Simulation summary

Al$_{4}$GaNP$_{4}$ (space group P1, triclinic) was studied in r²SCAN+D3(BJ), where its average ε$_{∞}$ equals 7.700 and its directionally averaged long-wavelength refractive index equals 2.775. ordered Cs$_{0.5}$Rb$_{0.5}$I$_{0.5}$Br$_{0.5}$ (space group Imm2, orthorhombic) was studied in r²SCAN+D3(BJ), where its average ε$_{∞}$ equals 2.555 and its directionally averaged long-wavelength refractive index equals 1.598. BaO$_{6}$PdSrZr (space group F$\bar{4}$3m, cubic) was studied in r²SCAN, where its average ε$_{∞}$ equals 6.104, its directionally averaged long-wavelength refractive index equals 2.471 and its n$_{e}$ − n$_{o}$ equals 0.000. Ag$_{6}$F$_{8}$Sr (space group R$\bar{3}$, rhombohedral) (uniaxial strain ∥ [1$\bar{1}$00]: -3%) was studied in GGA-PBEsol (remark: doubtful), where its average ε$_{∞}$ equals 4.215 and its directionally averaged long-wavelength refractive index equals 2.053. Cl$_{3}$InK (space group R3, rhombohedral) was studied in r²SCAN+D3(BJ)-ATM, where its average ε$_{∞}$ equals 3.192 and its directionally averaged long-wavelength refractive index equals 1.787. InIrSrTi (space group F$\bar{4}$3m, cubic) was studied in GGA-PBEsol (remark: doubtful), where its average ε$_{∞}$ equals 34.59 and its directionally averaged long-wavelength refractive index equals 5.881. I$_{5}$In$_{2}$K$_{3}$ (space group C2/m, monoclinic) was studied in r²SCAN, where its average ε$_{∞}$ equals 3.857 and its directionally averaged long-wavelength refractive index equals 1.964. Within EV93, Cs$_{2}$O$_{8}$PbSe$_{2}$ (space group R$\bar{3}$m, rhombohedral) (using the Rb$_{2}$PbSe$_{2}$O$_{8}$ cell parameters) is found to have an average ε$_{∞}$ of 3.286, a directionally averaged long-wavelength refractive index of 1.813 and a n$_{e}$ − n$_{o}$ of -0.056.